{"compound": "CuPt", "space_group": "C2/m", "method": "r²SCAN", "closest interatomic contact involving platinum [Å]": 2.633}
{"compound": "Pt2SrZn3", "space_group": "C2/m", "method": "r²SCAN", "closest interatomic contact involving platinum [Å]": 2.492}